DFT results

formula & system & functional & remark & reaction energy (from the separated reactants to the adsorbed products) [eV] \\
\hline
a-HfO2 slab with 6.7 surface OH per nm² & reaction [C4H9S]* + HfCpCl3 → Cl* + [C4H9S]Hf(C5H5)Cl2 (HfCpCl3 = trichloro(cyclopentadienyl)hafnium) at a full inhibitor layer of butanethiol (bound by BuSH + OH* → C4H9S* + H2O; 3.3 per nm²), cell footprint 1.19 nm² & optB88-vdW//r2SCAN+rVV10 & not checked against measurements; in the adsorbed product the ligand only bridges to the surface; one patch of a glass that a learned potential made & -0.66 \\